| crystal | symmetry | system | method | result | measured |
|---|---|---|---|---|---|
| ZrSnO4 | Cmmm | - | r2SCAN | formation energy per atom -2.8 eV/atom | - |
| Fe2BeAs2 (iron beryllium arsenide) | P2_1/m | (1 0 -2) face | r2SCAN | E_surf 0.8 J/m2 | - |
| SnC2NH8I3 | P1 | - | optB86b-vdW | calculated energy band gap 1.0 eV | - |
| Na3B7O12 | F-43c | - | r2SCAN | magnetic moment per atom 0.0 μ_B/atom | - |
| NiNb8PTe8 | P2_12_12 | - | r²SCAN+rVV10 | V/N 26 Å³ per atom | - |
| ReAlSi (rhenium aluminum silicide) | I4mm | - | r²SCAN+rVV10 | mass per unit volume 9.97 g/cc; ΔE vs. competing phases 14 meV/atom; cohesive energy 6.03 eV/atom | - |
| RbInSn3Ge2 | Cmc21 | - | r2SCAN | formation energy per atom -0.1 eV/atom | - |
| NaCu3Ge2O6 | P63/mcm | temperature: 300 | Boltzmann equation in PET-MAD, on a structure that the potential relaxed and DFT didn't | coherence (tunnelling) conductivity normalised to total κL at 300 K (BTE, MLIP force constants) 4.00 %; fraction of the scattering of heat-carrying phonons arising from four-phonon (4ph) processes at 300 K in a Boltzmann transport calculation with a machine learning interatomic potential (MLIP) 12.0 %; phonon MFP at 50% of cumulative κL at 300 K from the Boltzmann transport equation with an MLIP 44.4 nm; MLIP lattice thermal conductivity in the a direction at 300 K from the phonon BTE 9.93 W/mK; MLIP-based phonon thermal conductivity in the b direction at 300 K from Boltzmann transport theory 9.93 W/mK; κph ∥ c (300 K, BTE, ML potential) 18.71 W/mK | - |
| K6ThB48 (potassium thorium boride) | Pm-3m | - | r2SCAN | mass per unit volume 2.79 g/cc; ΔE vs. competing phases 31 meV/atom; cohesive energy 5.73 eV/atom; DOS at the Fermi level 0.13 per eV per atom | - |
| Tm6YS8 (thulium yttrium sulfide) | Fm-3m | - | r2SCAN | formation energy per atom -2.3 eV/atom | - |
| ZnIn3SnP5 (zinc indium tin phosphide) | C222 | - | r2SCAN | formation energy per atom -0.3 eV/atom | - |
| ZrSiO4 | I41/amd | - | HSE06 | calculated Eg^dir 6.73 eV; calculated fundamental gap including spin–orbit effects 6.45 eV | band gap = 6.5 eV (body-centred tetragonal, approximate experimental value) |
| LiBa2ReN4 (lithium barium rhenium nitride) | P2_1/m | - | r²SCAN with the gap of HSE06, with independent particles | extinction coefficient k of the film at 193 nm 1.04; 193 nm refractive index (RI) of the film 2.28 | - |
| Nb4C3S2 | P-3m1 | - | r²SCAN+rVV10 | magnetic moment per atom 0.0 μ_B/atom | - |
| ZnB2O4 | I-4 | (102) surface | r2SCAN | E_surf 1.2 J/m2 | - |
| KMo4O6 | P4/mbm | - | r2SCAN | formation energy per atom -1.9 eV/atom | - |
| TlAlP2 | I-42d | - | r2SCAN | formation energy per atom -0.3 eV/atom | - |
| NaY2S3 (sodium yttrium sulfide) | P6_3/mmc | - | r2SCAN | √⟨v_F²⟩ 6.27 10⁵ m/s; plasma frequency for light polarized along a 3.93 eV; ωp,b 3.93 eV; ħω_p,c 0.96 eV | - |
| La-327 (La3Ni2O7) | P2_1/m | - | r²SCAN+U | G 70 GPa; E 182 GPa | - |
| lithium vanadium disulfide (LiVS2) | C2/m | - | HSE06 | calculated energy band gap 1.8 eV | - |
| Cu3Ta7O19 (copper tantalum oxide) | P6_3/m | - | r²SCANh, of the electrons alone, at long wavelengths | refractive index 2.347; linear birefringence 0.050 | - |
| ZnCoS2 (zinc cobalt sulfide) | R3m | - | r²SCAN+rVV10 | formation energy per atom -0.7 eV/atom | - |
| Cs2MgSnTe4 (cesium magnesium tin telluride) | I-42m | temperature: 300, mass of: Cs, mass: 204.4 | Boltzmann equation in r²SCAN+rVV10, with Cs's mass set to 204.4 | relative coherence contribution to the lattice thermal conductivity at 300 K (BTE, r2SCAN, one element's mass changed) 5.12 %; four-phonon scattering fraction for heat-carrying modes at 300 K from the Boltzmann transport equation with r2SCAN and an altered atomic mass for one element 10.4 %; Λ50 at 300 K (phonon BTE, r2SCAN, mass of one element changed) 13.9 nm; κph,a (300 K, r2SCAN BTE, modified mass for one atomic species) 0.72 W/mK; phonon thermal conductivity along the b axis at T = 300 K from r²SCAN Boltzmann transport calculations with the mass of one atomic species modified 0.72 W/mK; lattice thermal conductivity along the c axis at 300 K (BTE, r2SCAN, one element's mass modified) 1.45 W/mK | - |
| Mg2Re4Si5 (magnesium rhenium silicide) | Ibam | - | r2SCAN | √⟨v_F²⟩ 2.87 10⁵ m/s; plasma frequency for light polarized along a 1.50 eV; ωp,b 1.29 eV; ħω_p,c 3.14 eV | - |